Simulation summary

At the transition-state theory on r2SCAN+rVV10 level, the reaction RuCp2 → C10H9Ru* + H* (by C-H scission, on the surface's metal atoms; RuCp2 = bis(cyclopentadienyl)ruthenium) at a full inhibitor layer of acetylacetone (enol) (bound by Hacac → C5H7O2* + ½ H2; 3.4 per nm²) on bare TiN(100) (1.78 nm² cell, gas at 10 Pa) (remark: not checked against measurements; from a constrained structure, not a true saddle; with estimated vibrations) shows a log10(ν / s⁻¹) of the reaction out of the adsorbed state at 250 °C of 12.8 and a log10 of the first-order rate constant for reaction of the adsorbed species, in s⁻¹, at 250 °C of -40.3.
At the transition-state theory on r2SCAN+rVV10 level, the reaction Mo(CO)6 → MoC6O6(NH2)* (in which the surface's Si-N bond parts, with what it took from the surface in brackets) at a full inhibitor layer of trichloro(propyl)silane (bound by Si(nPr)Cl3 + H* → SiC3H7Cl2* + HCl; 2.6 per nm²) on amorphous Si<sub>3</sub>N<sub>4</sub> film surface with NH<sub>2</sub> and NH site densities of 4.3 and 4.3 nm⁻², respectively (1.16 nm² surface unit cell, gas-phase pressure of 10 Pa) (remark: not checked against measurements; a higher saddle may lie on the way; an unconfirmed saddle; its edge-sharing tetrahedra may be unusually reactive; one patch of a glass that a learned potential made; the slab has a lower form; with estimated vibrations) shows a log10(ν / s⁻¹) of the reaction out of the adsorbed state at 250 °C of 12.2 and a log10 of the first-order rate constant for reaction of the adsorbed species, in s⁻¹, at 250 °C of -19.0.
At the transition-state theory on r2SCAN+rVV10 level, the reaction Ru(C6H6)(chd·H)* + H2 → RuH(C6H6)* + chd·H2 on amorphous SiO2 with 4.1 OH per nm², carrying the product of O-H* + Ru(C6H6)(chd) → O-Ru(C6H6)(chd·H)* (1.45 nm² surface unit cell, gas-phase pressure of 10 Pa) (remark: not checked against measurements; a lower path may exist; one patch of a glass that a learned potential made; the precursor's own reaction is doubtful; the reference surface relaxed to a lower form; the slab has a lower form) shows a log10(ν / s⁻¹) of the reaction out of the adsorbed state at 250 °C of 13.1 and a log10 of the first-order rate constant for reaction of the adsorbed species, in s⁻¹, at 250 °C of 1.6.
According to transition-state theory on r2SCAN+rVV10, the reaction [C2H3O2]* + MoO2Cl2 → Cl* + [C2H3O2]MoO2Cl* at a full inhibitor layer of acetic acid (bound by AcOH + OH* → C2H3O2* + H2O; 5.4 per nm²), less one molecule per cell, on amorphous Al<sub>2</sub>O<sub>3</sub> with 7.2 OH/nm² (1.11 nm² surface unit cell, gas-phase pressure of 10 Pa) (remark: not checked against measurements; one patch of a glass that a learned potential made; the reference layer relaxed to a lower form; the slab has a lower form; with estimated vibrations) has a log10(ν / s⁻¹) of the reaction out of the adsorbed state at 400 °C of 13.2 and a log10 of the first-order rate constant for reaction of the adsorbed species, in s⁻¹, at 400 °C of 1.7.
According to transition-state theory on r2SCAN+rVV10, the reaction Hthd → thd* + H* (by O-H scission; Hthd = 2,2,6,6-tetramethyl-3,5-heptanedione (enol)) on bare (0001) face of ruthenium (1.57 nm² surface unit cell, gas-phase pressure of 10 Pa) (remark: this method missed its lab check on sticking probabilities; with estimated vibrations) has a log10(ν / s⁻¹) of the reaction out of the adsorbed state at 250 °C of 13.6 and a log10 of the first-order rate constant for reaction of the adsorbed species, in s⁻¹, at 250 °C of 7.5.
According to transition-state theory on r2SCAN+rVV10, the reaction [C5H14NSi]* + Mo(MeCp)(CO)2(NO) → MeCp* + [C5H14NSi]Mo(CO)2(NO)* (Mo(MeCp)(CO)2(NO) = dicarbonyl(methylcyclopentadienyl)(nitrosyl)molybdenum) at a full inhibitor layer of (dimethylamino)trimethylsilane (bound by SiMe3(NMe2) → SiC5H14N* + ½ H2; 2.0 per nm²) on bare W(110) (1.48 nm² cell, gas at 10 Pa) (remark: not checked against measurements; from a constrained structure, not a true saddle; with estimated vibrations) has a log10(ν / s⁻¹) of the reaction out of the adsorbed state at 250 °C of 8.9 and a log10 of the first-order rate constant for reaction of the adsorbed species, in s⁻¹, at 250 °C of -23.4.
According to transition-state theory on r2SCAN+rVV10, the reaction RuO4 → RuO3* + O* on Cu<sub>2</sub>O(100) with a bridging OH density of 5.6 nm⁻², as a model of the native oxide on Cu (1.43 nm² surface unit cell, gas-phase pressure of 10 Pa) (remark: this method missed its lab check on sticking probabilities; a lower path may exist; a spin crossing wasn't calculated; a structure isn't fully relaxed; an electron probably moves on adsorption; its electronic state is in doubt; with estimated vibrations) has a log10(ν / s⁻¹) of the reaction out of the adsorbed state at 250 °C of 12.0 and a log10 of the first-order rate constant for reaction of the adsorbed species, in s⁻¹, at 250 °C of 2.1.
At the transition-state theory on r2SCAN+rVV10 level, the reaction GaMe3 → C3H8Ga* + H* (by C-H scission; GaMe3 = trimethylgallium) at a full inhibitor layer of aniline (bound by aniline → C6H6N* + ½ H2; 2.6 per nm²) on bare Mo(110) (1.54 nm² cell, gas at 10 Pa) (remark: not checked against measurements; the inhibitors move aside, over an unknown barrier; with estimated vibrations) shows a log10(ν / s⁻¹) of the reaction out of the adsorbed state at 250 °C of 10.9 and a log10 of the first-order rate constant for reaction of the adsorbed species, in s⁻¹, at 250 °C of -7.5.
At the transition-state theory on r2SCAN+rVV10 level, the reaction [C4H9O3P]H* + RuCp2 → [C4H9O3P]Ru(C5H5)* + CpH (RuCp2 = bis(cyclopentadienyl)ruthenium) at a full inhibitor layer of butylphosphonic acid (bound by BuPO3H2 → PC4H10O3* + ½ H2; 5.4 per nm²) on bare (111) face of copper (1.48 nm² surface unit cell, gas-phase pressure of 10 Pa) (remark: not checked against measurements; from a constrained structure, not a true saddle; with estimated vibrations) shows a log10(ν / s⁻¹) of the reaction out of the adsorbed state at 250 °C of 12.7 and a log10 of the first-order rate constant for reaction of the adsorbed species, in s⁻¹, at 250 °C of -46.4.